When ZrSn2S5Se (Cm, #8) is calculated with DSH, the calculated band gap Eg is 1.49 eV.
When Pb4AtI7 (Cm) is calculated with BEEF-vdW, the mixing enthalpy with respect to P63mc PbAt2 and P63mc PbI2 is 0.161 meV per atom.
Experimentally, unstrained ZnTiO3 (R-3) has a band gap of 3.1 eV. When ZnTiO3 (P-1, #2) (-1% biaxial strain in the (001) plane) is calculated with HSE06 hybrid DFT, the calculated min. direct gap is 5.015 eV.
When NiAs-type AlAs (P63/mmc) (+2% uniaxial strain along [0001]) is calculated with DFT-LDA, the density of states within about 0.2 eV of the Fermi energy is 0.229 states/eV per atom, the Fermi velocity averaged over the Fermi surface is 6.197 10⁵ m/s and the uniaxial stress σ (positive in tension) is 2.324 GPa.
When Ba3P2O2Se6 (P-3m1, #164) is calculated with r2SCAN meta-GGA, the cell parameter a is 7.276 angstrom, the length of lattice vector c is 7.984 angstrom, the density is 4.445 g/cc, the mean nearest-neighbour distance is 2.138 angstrom, the shortest O–neighbor distance in the first coordination shell is 1.515 angstrom and the maximum first-shell O–neighbour separation r_max is 1.515 angstrom.
We ran HSE06 hybrid DFT on IrPt (R-3m, #166) (on the lattice of IrRh) and found that its density of states within about 0.2 eV of the Fermi energy is 0.935 states/eV per atom and its Fermi velocity averaged over the Fermi surface is 6.403 10⁵ m/s.
We ran r2SCAN meta-GGA on AlN (R3m) (+1.6% uniaxial strain along [0001], other dimensions held) and found that its mean nearest-neighbour distance is 1.896 angstrom, its shortest N–neighbor distance in the first coordination shell is 1.894 angstrom and its maximum first-shell N–neighbour separation r_max is 1.917 angstrom.
We ran r2SCAN meta-GGA on KNdSe2 (R-3m, #166) and found that its net magnetization is 0.75 μB/atom.
When Li2H6PtO6 (P-3, #147) (-0.75% biaxial strain in the (0001) plane) is calculated with MACE-MPA-0+D3(BJ) (machine-learned potential), the total energy per atom referenced to zero strain is 0.294 meV per atom and the direction-averaged in-plane stress σip (positive for tension) is -0.863 GPa.
We ran vdW-DF3-opt2 on TaVNi2Al2 (P-4m2, #115) (remark: without LO-TO splitting) and found that its ω_max(Γ) is 364 cm-1.
We ran HSE06 hybrid DFT on CsLiSnBr5Cl (P1, #1) and found that its formation energy per atom is -1.32 eV/atom.
When ScInAlN3 (P3m1, #156) (at 4 GPa) is calculated with r2SCAN meta-GGA (remark: without LO-TO splitting), the ω_max(Γ) is 698 cm-1.
When MgMn2Zn4O7 (R3m) is calculated with MACE-MPA-0 (machine-learned potential) (remark: not the ground state), the Hill-averaged shear modulus GH is 34.40 GPa, the E_VRH is 94.07 GPa, the stiffness matrix element C11 is 184.0 GPa, the stiffness matrix element C12 is 93.45 GPa, the stiffness matrix element C13 is 80.39 GPa and the stiffness matrix element C33 is 187.8 GPa.
We ran MACE-MPA-0 (machine-learned potential) on InGa5P3As3 (P3m1, #156) (remark: without LO-TO splitting) and found that its ω_max(Γ) is 347 cm-1.
We ran DFT (PBEsol) on BeHg2ZnTe4 (R3m, #160) (+2.4% biaxial strain in the (10-10) plane) and found that its total energy per atom referenced to zero strain is 8.216 meV per atom and its direction-averaged in-plane stress σip (positive for tension) is 1.829 GPa.
We ran PET-OMAD-S (machine-learned potential) on Mg4IrAgSn2 (P-6m2, #187) and found that its mean atomic volume is 19.9 A^3/atom.